Calculations on ordered NiHfSe<sub>0.5</sub>S<sub>1.5</sub> (space group P3m1) with r2SCAN+rVV10 yield a theoretical density of 7.89 g/cc, an E<sub>hull</sub> (compound itself excluded from the hull) of 27 meV per atom and a cohesive energy E<sub>c</sub> of 5.67 eV/atom.
With r²SCAN, we obtain for Ti<sub>2</sub>V<sub>2</sub>BeC<sub>4</sub> (space group P3m1) a theoretical density of 5.17 g/cc, an E<sub>hull</sub> (compound itself excluded from the hull) of 75 meV per atom, a cohesive energy E<sub>c</sub> of 6.55 eV/atom and a density of states at the Fermi level of 0.36 per eV per atom.
Calculations on PbGeO<sub>3</sub> (lead metagermanate) (space group R-3) with HSE yield a theoretical band gap E<sub>g</sub> of 3.99 eV. Experiment gives PbGeO3 (phase not stated) an optical gap of 3.94 eV (powder, nanostructure, flower-like microstructures of nanorods 100-300 nm wide, optical absorption edge).
Calculations on SrZnBr<sub>4</sub> (space group I4<sub>1</sub>/a) with HSE yield a theoretical smallest direct gap of 4.71 eV.
With r2SCAN+rVV10, we obtain for ordered Rb<sub>0.5</sub>K<sub>0.5</sub>ClF (space group I4mm) a volume per atom of 22.6 Å3/atom.
Calculations on Ba<sub>3</sub>ONBr (space group P3m1) (start: r²SCAN) with G₀W₀@r2SCAN yield a G0W0-corrected r2SCAN minimum direct band gap of 2.23 eV and an energy difference between the lowest direct and fundamental quasiparticle gaps (G₀W₀, r²SCAN starting point) of 0.00 eV.
With r²SCAN, we obtain for KInH<sub>3</sub> (space group Pm-3m) a theoretical density of 3.48 g/cc, a cohesive energy E<sub>c</sub> of 2.09 eV/atom and a density of states at the Fermi level of 0.121 per eV per atom.
With r²SCAN, we obtain for SrNbO<sub>2</sub>N (strontium niobium oxynitride) (space group I4cm) (remark: without LO-TO splitting) a highest phonon wavenumber at q = 0 (without LO–TO splitting) of 924 cm^-1.